formula  space group  expt.  functional  result
Pt<sub>2</sub>PdLi<sub>2</sub>O<sub>7</sub>  C2/m  -  DFT (r2SCAN)  volume 11.1 Å³/atom
BaSr4S5  Immm  -  r2SCANh  volume 28.6 Å³/atom
cubic lanthanum aluminium oxide  -  LaAlO3 (perovskite, R-3c): density = 6.532 g/cm³ (from unit-cell volume)  DFT (r2SCAN)  density 6.54 g/cm³; energy above competing phases -67 meV/atom; cohesive energy 6.82 eV/atom
TaTiO<sub>4</sub>  Cmmm  -  r2SCAN+rVV10  density 7.28 g/cm³; energy above competing phases 26 meV/atom; cohesive energy 7.28 eV/atom; states at Fermi level 0.38 per eV per atom